Crystal  System  Theory  Remark  Result
pristine Ir(111)  C atom (in C3H9Si; bonded to 3 H and Si; one of 3 alike) of reacted SiMe3Cl (split into C3H9Si (on Ir) and Cl (on Ir)), surface coverage 0.98 nm⁻²  RPBE ΔSCF on r2SCAN+rVV10 geometries  its lab check passed, but had no case like this; other products may be lower  binding energy E_b of the carbon 1s level with respect to the Fermi energy after calibration to one experimental line 282.97 eV
CCHCCHC adsorbed on Ru(0001) with an O precoverage of 9.8 nm⁻²  surface cell area 1.02 nm²  rev-vdW-DF2  this method missed its lab check on clean surfaces; the layer rearranges into a higher form than its reference, and a lower one may exist  formation energy relative to CH4(g) and H2(g) 6.93 eV; adsorption energy relative to that on the clean surface (positive = destabilized) 1.95 eV